DFT results

O vacancy with added H near the amorphous SiO2/amorphous InGaZnO4 interface (model 2), z = 5.7 Å into amorphous SiO2, with z = 0 at interface 2 by DFT (r2SCAN) (remark: one site in one model; one charge is only metastable; the same calculation in HSE06 missed its lab check) → transition level above valence band of amorphous InGaZnO4 (+1/0) 2.93 eV
O vacancy with added N near the amorphous Al2O3/amorphous InGaZnO4 interface, z = 2.4 Å into amorphous InGaZnO4, with z = 0 at interface 1 by TASK (remark: one site in one model; a metastable level in HSE06; the glass itself may hold the carrier; includes a wider rearrangement of the stack; the same calculation in HSE06 missed its lab check) → transition level above valence band of amorphous InGaZnO4 (+1/0) 0.64 eV